Al1 B2 Ti2 (Cmmm)
functional: r2SCAN
shear modulus: 158.9 GPa
Young's modulus: 368 GPa

Cu2ZnGeTe4 (I-42m)
functional: r2SCAN+rVV10
bulk modulus: 57 GPa

LiPrSb (Pnma)
functional: r2SCAN
remark: 4f levels left out
calculated band gap: 0.00 eV

Sc3Co2 (C2/m)
functional: r2SCAN
net magnetic moment: 0.00 μB/atom

Mn6 O12 Sb1 (P-1)
functional: HSE06
calculated band gap: 0.80 eV

Sr4Nb5O15 (C2/m)
functional: r2SCAN
density: 5.45 g/cm³
energy above competing phases: 1 meV/atom
cohesive energy: 6.54 eV/atom
states at Fermi level: 0.21 per eV per atom

O20 Sn9 Ti1 (C2/m)
functional: r2SCAN
bulk modulus: 210 GPa

As1 Cu1 Te1 (Pbcn)
functional: r2SCAN
shear modulus: 21 GPa
Young's modulus: 56.7 GPa

Al3 Zr2 (Fdd2), (111)-oriented surface
functional: r2SCAN
surface energy: 1.94 J/m2

Ca7Sb3N2 (I4/mmm)
functional: r2SCAN+rVV10
formation energy: -1.26 eV/atom

copper(II) sulfide (CuS) (F-43m)
functional: r2SCAN+rVV10
calculated band gap: 0.00 eV

Magnéli phase tetravanadium heptoxide
functional: HSE06
calculated least direct gap: 2.06 eV
density: 4.74 g/cm³
energy above competing phases: 3 meV/atom
experiment: band gap 0.15 eV

Ag2MgGeTe4 (I-42m)
functional: HSE06
calculated least direct gap: 0.78 eV
calculated band gap with spin-orbit coupling: 0.54 eV

Fe3 Ru1 (P-6m2), no spin
functional: r2SCAN
formation energy: 0.59 eV/atom

α-BaZn<sub>2</sub>As<sub>2</sub>
functional: r2SCAN
density: 5.99 g/cm³
energy above competing phases: -113 meV/atom
cohesive energy: 2.98 eV/atom

Ga1 Sc4 Te3 (P2/c)
functional: r2SCAN
net magnetic moment: 0.00 μB/atom